Task: estimate the r2SCAN result for SnSiAs2S2 (space group P1, triclinic) (remark: doubtful: it includes the strain energy of another functional's geometry).
Answer: mixing energy relative to SiAsS and SnAsS in the P-1 structure 5.098 meV per atom

Q: What does LDA give for Sn3SiAs4S4 (space group P1, triclinic) (remark: doubtful: it includes the strain energy of another functional's geometry)?
A: The mixing energy relative to SiAsS and SnAsS in the P-1 structure is 7.461 meV per atom.